{"compound": "amorphous InGaZnO4 of low density (5.53 g/cm³)", "system": "Ga atom (bonded to 4 O; 3.32 Å from the defect) at an O vacancy (charge +2; the missing O was bonded to 2 In and 2 Ga; nearest metals In at 2.3 Å, Ga at 2.5 Å, In at 2.6 Å, Ga at 3.0 Å and Ga at 3.3 Å)", "method": "r2SCAN", "remark": "not checked against measurements; a learned potential made the glass; without the cell's charged background, about 0.2 eV higher per unit of positive charge; with the core hole its sign may differ", "initial-state Ga 1s binding-energy shift (relative to its element's mean in the defect-free film) [eV]": -0.07, "initial-state Ga 1s binding-energy shift (relative to the same atom without the defect) [eV]": 0.03}